Calculated properties

compound	space group	case	theory	remark	a_iso(³⁵Cl) [MHz]	axial part b of the chlorine-35 hyperfine interaction (where A∥ = a + 2b) [MHz]
4H-silicon carbide	-	fluorine-chlorine pair (F_{i}–Cl_{C}), 4H polytype, charge -1, spin 1/2, on the hexagonal site of C, about C1 symmetry, nucleus: Cl with 3 Si at 2.03 to 2.53 Å and 1 F at 2.20 Å, part of the defect, 2.53 Å from the atom with the most spin	HSE06 hybrid DFT	the isotropic part lacks core polarization; in a test radical the isotropic part was over 25% off the all-electron value	22.8	2.50
alpha-alumina	-	gallium-chlorine pair (Ga_{Al}–Cl_{O}), charge 0, spin 1/2, about C1 symmetry, nucleus: Cl with 3 Al at 2.13 to 2.23 Å and 1 Ga at 2.43 Å, part of the defect, 2.43 Å from the atom with the most spin	r2SCAN on HSE06 geometries	this charge is never the stable one; the isotropic part lacks core polarization; in a test radical the isotropic part was over 25% off the all-electron value	33.6	4.56
monoclinic zirconia	P21/c, monoclinic	gallium-chlorine pair (Ga_{Zr}–Cl_{O}), charge -1, spin 1/2, on the O site with 3 Zr at a mean 2.09 Å, about C1 symmetry, nucleus: Cl with 1 Ga at 2.34 Å and 2 Zr at 2.51 to 2.54 Å, part of the defect, 2.51 Å from the atom with the most spin	DD-PBE0 on HSE06 geometries	this charge is never the stable one; the isotropic part lacks core polarization	-1.09	0.47